Simulation summary

Q: What does PBEsol give for palladium substituting for cobalt (Pd_Co) in CoNiAs (F-43m, no. 216) (1 out of 8)?
A: The electronic DOS in a window of about ±0.4 eV centered on the Fermi energy is 0.741 states/eV per atom.

Q: What does PBEsol give for titanium substituting for hafnium (Ti_Hf) (site 2 of 2) in Hf2Zr2WC5 (R3m, no. 160) (25% Ti-doped)?
A: The electronic DOS in a window of about ±0.4 eV centered on the Fermi energy is 0.238 states/eV per atom.

Q: What does OFR2 give for a neutral Ir-on-Ti antisite in CaTi2IrO8 (Cmmm) (24-atom cell)?
A: The electronic DOS in a window of about ±0.4 eV centered on the Fermi energy is 0.413 states/eV per atom.

Task: estimate the HSE06 result for a neutral calcium-on-iridium antisite defect (Ca_Ir) in CaMg4Ir (Pmma, no. 51) (simulation box of 24 atoms).
Answer: electronic DOS in a window of about ±0.4 eV centered on the Fermi energy 0.472 states/eV per atom

Q: What does LDA give for Ti2GaN (P63/mmc)?
A: The electronic DOS in a window of about ±0.4 eV centered on the Fermi energy is 0.437 states/eV per atom.

Task: estimate the r2SCAN result for cadmium substituting for gold (Cd_Au) (site 4 of 5) in Mg3Au12In (P4/mmm, no. 123) (1 out of 24).
Answer: electronic DOS in a window of about ±0.4 eV centered on the Fermi energy 0.310 states/eV per atom

Q: What does PBEsol give for InRuCo2C (Cmmm)?
A: The electronic DOS in a window of about ±0.4 eV centered on the Fermi energy is 0.791 states/eV per atom, the electron spin polarization in an energy window around EF is -24.71 % and the maximum local spin moment is 0.516 μ_B.

Q: What does r2SCAN give for PdSbF6 (Fm-3m, no. 225)?
A: The electronic DOS in a window of about ±0.4 eV centered on the Fermi energy is 0.481 states/eV per atom.

Q: What does optB88-vdW give for a neutral vacancy on the iridium sublattice (V_Ir) in Mg5IrPt4 (P4/mmm, no. 123) (simulation box of 40 atoms)?
A: The electronic DOS in a window of about ±0.4 eV centered on the Fermi energy is 0.304 states/eV per atom.

Task: estimate the r2SCAN result for molybdenum substituting for tungsten (Mo_W) in NbWMn4 (F-43m, no. 216) (1 out of 4).
Answer: electronic DOS in a window of about ±0.4 eV centered on the Fermi energy 1.010 states/eV per atom, electron spin polarization in an energy window around EF 37.57 % and maximum local spin moment 1.917 μ_B

Task: estimate the optB88-vdW result for NbBSe (R-3m, no. 166) (remark: doubtful).
Answer: electronic DOS in a window of about ±0.4 eV centered on the Fermi energy 0.203 states/eV per atom

Q: What does PBEsol give for tungsten substituting for niobium (W_Nb) (site 2 of 2) in Hf2Nb3C5 (C2/m, no. 12) (1 out of 9)?
A: The electronic DOS in a window of about ±0.4 eV centered on the Fermi energy is 0.300 states/eV per atom.

Task: estimate the HSE06 result for a neutral vacancy on the tellurium sublattice (V_Te) (next to 6 Te) in SbTe5 (P2/m, no. 10) (simulation box of 48 atoms).
Answer: electronic DOS in a window of about ±0.4 eV centered on the Fermi energy 0.381 states/eV per atom

Q: What does r2SCAN+SOC give for lead substituting for antimony (Pb_Sb) in SnSb3 (R-3m, no. 166) (1 out of 24)?
A: The electronic DOS in a window of about ±0.4 eV centered on the Fermi energy is 0.346 states/eV per atom.

Q: What does TPSS give for W substituting for Mo in NbMoCr4 (F-43m) (1 in 4)?
A: The electronic DOS in a window of about ±0.4 eV centered on the Fermi energy is 1.267 states/eV per atom.

Task: estimate the r2SCAN result for Al substituting for Fe in FeB4 (Pnnm) (1 in 8).
Answer: electronic DOS in a window of about ±0.4 eV centered on the Fermi energy 0.305 states/eV per atom

Task: estimate the LDA result for copper substituting for nickel (Cu_Ni) (site 2 of 4) in Co3PdNi4 (R3m, no. 160) (25% Cu-doped).
Answer: electronic DOS in a window of about ±0.4 eV centered on the Fermi energy 1.215 states/eV per atom, electron spin polarization in an energy window around EF -52.52 %, cell spin magnetic moment 6.752 μ_B and maximum local spin moment 1.691 μ_B

Task: estimate the PBEsol result for C substituting for N in Mo3N2 (R-3m) (1 in 14).
Answer: electronic DOS in a window of about ±0.4 eV centered on the Fermi energy 0.516 states/eV per atom

Q: What does vdW-DF-cx give for Ru substituting for Ir in LaIrO4 (P21/c) (1 in 4)?
A: The electronic DOS in a window of about ±0.4 eV centered on the Fermi energy is 0.661 states/eV per atom, the electron spin polarization in an energy window around EF is 3.76 %, the cell spin magnetic moment is 1.194 μ_B and the maximum local spin moment is 0.903 μ_B.

Q: What does HSE06 give for Ti3Ru8Al5 (I4mm, no. 107)?
A: The electronic DOS in a window of about ±0.4 eV centered on the Fermi energy is 0.477 states/eV per atom.

Q: What does PBEsol give for Ge substituting for Si in CrB-type YSi (Cmcm) (1 in 16)?
A: The electronic DOS in a window of about ±0.4 eV centered on the Fermi energy is 0.540 states/eV per atom.

Task: estimate the HSE06 result for zinc substituting for cobalt (Zn_Co) in Co3NiAs3S5 (R3, no. 146) (1 out of 6).
Answer: electronic DOS in a window of about ±0.4 eV centered on the Fermi energy 0.286 states/eV per atom

Task: estimate the SOGGA result for Si substituting for Al (next to 4 N) in Al5N4As (Cm) (1 in 15).
Answer: electronic DOS in a window of about ±0.4 eV centered on the Fermi energy 0.093 states/eV per atom

Task: estimate the MS-PBEl result for In5N2As3 (Imm2).
Answer: electronic DOS in a window of about ±0.4 eV centered on the Fermi energy 0.049 states/eV per atom

Q: What does TM give for lead substituting for aluminum (Pb_Al) (14-fold site) in Fe4Al3Si (P4/mmm, no. 123) (1 out of 12)?
A: The electronic DOS in a window of about ±0.4 eV centered on the Fermi energy is 0.906 states/eV per atom, the electron spin polarization in an energy window around EF is -43.66 %, the cell spin magnetic moment is 5.657 μ_B and the maximum local spin moment is 0.646 μ_B.

Q: What does rSCAN give for a neutral Pt vacancy in HfFe4Pt (F-43m) (24-atom cell)?
A: The electronic DOS in a window of about ±0.4 eV centered on the Fermi energy is 0.702 states/eV per atom, the electron spin polarization in an energy window around EF is -52.62 % and the maximum local spin moment is 2.627 μ_B.

Q: What does PBEsol give for MnFe4Co2 (R3m) (remark: doubtful)?
A: The electronic DOS in a window of about ±0.4 eV centered on the Fermi energy is 1.452 states/eV per atom, the electron spin polarization in an energy window around EF is -10.02 % and the maximum local spin moment is 1.535 μ_B.

Q: What does SG4 give for lithium substituting for copper (Li_Cu) in BaCu2Al3 (P6/mmm, no. 191) (1 out of 12)?
A: The electronic DOS in a window of about ±0.4 eV centered on the Fermi energy is 0.367 states/eV per atom.

Q: What does PBEsol give for Ca2TaPt3Ge4 (C222, no. 21)?
A: The electronic DOS in a window of about ±0.4 eV centered on the Fermi energy is 0.413 states/eV per atom.

Q: What does r2SCAN give for a neutral vacancy on the scandium sublattice (V_Sc) in ScNi4Cu (F-43m, no. 216) (simulation box of 24 atoms)?
A: The electronic DOS in a window of about ±0.4 eV centered on the Fermi energy is 0.973 states/eV per atom.

Task: estimate the HSE06 result for cobalt substituting for iridium (Co_Ir) in ZrTaIr2 (P4/mmm, no. 123) (1 out of 16).
Answer: electronic DOS in a window of about ±0.4 eV centered on the Fermi energy 0.477 states/eV per atom

Task: estimate the r2SCAN result for a neutral vacancy on the magnesium sublattice (V_Mg) in Mg2Ag5Cu (Pbam, no. 55) (simulation box of 32 atoms).
Answer: electronic DOS in a window of about ±0.4 eV centered on the Fermi energy 0.282 states/eV per atom